Simulation summary

Task: estimate the r2SCAN result for the Sc-Mg-Pd-Zn compound Sc2MgPd2Zn2 in C2/m, No. 12.
Answer: real part of the dielectric constant at a wavelength of 633 nm -6.1 and ε_2 at 633 nm 14

Task: estimate the r2SCAN result for the Nb-Rh-Ir compound Nb3Rh2Ir3 in Pmmm, No. 47.
Answer: real part of the dielectric constant at a wavelength of 633 nm 6.7 and ε_2 at 633 nm 37

Task: estimate the r2SCAN result for the Y-Au-Al compound Y6Au2Al in Immm, No. 71.
Answer: real part of the dielectric constant at a wavelength of 633 nm -5.5 and ε_2 at 633 nm 15

Q: What does r2SCAN give for Ti8C5 in R-3m?
A: The real part of the dielectric constant at a wavelength of 633 nm is 1.7 and the ε_2 at 633 nm is 13.